DFT results

formula, symmetry, method, density [g/cm³], energy above competing phases [meV/atom], cohesive energy [eV/atom]
AlC₂KO₆, P3̄m1, r2SCAN+rVV10, 2.29, 120, 5.73